Simulation summary

r2SCAN+rVV10 predicts that an S atom (bonded to H and C, and to Ni of the surface) of intact adsorbed BuSH on bare Pnma-NiSi(010) (shortest cell edge along b) (surface coverage 0.89 nm⁻²) (remark: the thin slab distorts; the surface is metastable, as it has a lower form; at best metastable, as a reacted form is lower) has an internuclear distance of the sulfur-hydrogen bond of 1.35 Å, an internuclear distance of the sulfur-carbon bond of 1.83 Å, a distance from adsorbate S to the bonded surface Ni atom of 2.25 Å and a z − z(top heavy atom of the adsorbate-free surface) of 2.5 Å.